formula & case & functional & remark & infrared intensity gained (per cell, as that of one line of the same height) [km/mol] \\
\hline
H-terminated Si(100)-(2×1) (one H per dimer atom) & gain peak (mostly the Si-H stretch of SiH bonded to three Si) in the infrared difference spectrum (after less before, reacting groups only, field normal to the surface, 20 cm-1 line width) of the step Si-H* + MoO2Cl2 → Si-MoO2Cl* + HCl, 1.2 nm² supercell & r2SCAN+rVV10 & not checked against measurements; this method's intensities are noisy on Si and Ge, and weak ones by twofold or more; the product may have lower forms & 8.0 \\